| Formula | Symmetry | System | Theory | ¹⁷O isotropic hyperfine coupling constant [MHz] | Anisotropic part b of the ¹⁷O hyperfine interaction (A∥ = a_iso + 2b) [MHz] | ¹⁷O NQCC [MHz] | Atomic spin population (Voronoi partitioning) [electrons] |
|---|---|---|---|---|---|---|---|
| monoclinic HfO2 | P21/c | In on Hf's site next to Ta on Hf's site, charge -1, spin 1/2, about C1 symmetry, nucleus: O with 3 Hf at 2.16 to 2.25 Å and 1 Ta at 2.17 Å, 2.17 Å from the atom with the most spin | PBEsol on HSE06 geometries | 2.00 | -3.95 | -1.02 | 0.043 |